Calculated properties

- MnCoSi2 (P21), (100) surface: r2SCAN vacuum work function 4.65 eV
- orthorhombic La-Mn-Ni compound LaMn2Ni3 (Cmmm), (2 2 1) surface: r2SCAN vacuum work function 3.49 eV
- PdSn2 (I4/mcm), (211) surface: r2SCAN vacuum work function 4.39 eV
- orthorhombic Mo13C10 (molybdenum carbide) (Immm), (0 0 1) surface: r2SCAN vacuum work function 4.06 eV
- cubic PtTlSb (platinum thallium antimonide) (F-43m), (1 1 0) surface: r²SCAN+rVV10 vacuum work function 4.37 eV
- Heusler AgAuZn2, (3 3 1) surface: r2SCAN vacuum work function 4.46 eV
- orthorhombic Mg-Rh-Pd-Bi compound Mg5RhPd5Bi (Pmmm), (0 0 1) surface: r2SCAN vacuum work function 4.21 eV
- orthorhombic Y-Pd-Sn compound Y2PdSn6 (Cmmm), (1 3 0) surface: r2SCAN vacuum work function 4.34 eV
- cubic Mg-Au-Cd compound MgAuCd (F-43m), (2 1 0) surface: PBEsol vacuum work function 4.16 eV
- rhombohedral CsZrTe2 (cesium zirconium telluride) (R-3m), (10-17) surface: r²SCAN+rVV10 vacuum work function 2.38 eV
- HfSe (P-6m2), (0001) surface: r2SCAN vacuum work function 4.89 eV
- cubic Os2ZrSi (osmium zirconium silicide) (Fm-3m), (1 1 0) surface: r2SCAN vacuum work function 4.25 eV
- hexagonal Tl2Sc7N6 (thallium scandium nitride) (P63/mmc), (0001) surface: r²SCAN+rVV10 vacuum work function 4.47 eV
- ThPa3C4 (P4/mmm), (110) surface: r²SCAN+rVV10 vacuum work function 2.22 eV
- orthorhombic Pd-Hg-Al compound Pd2Hg2Al (Cmmm), (0 1 0) surface: r2SCAN vacuum work function 4.35 eV
- ScPd2 (I4/mmm), (110) surface: r2SCAN vacuum work function 3.98 eV